{"formula": "Ni3Fe(100) surface", "sg": "I4/mmm", "case": "film 5.2 angstroms in thickness", "xc": "DFT-PBEsol", "density of states within about 0.2 eV of the Fermi level [states/eV per atom]": 1.210, "spin polarisation near the Fermi level [%]": -69.70, "largest spin moment on one atom [μB]": 3.019}
{"formula": "NbTiO4(100) surface", "sg": "Cmmm", "case": "film 9.9 angstroms in thickness", "xc": "DFT-PBEsol", "density of states within about 0.2 eV of the Fermi level [states/eV per atom]": 0.440}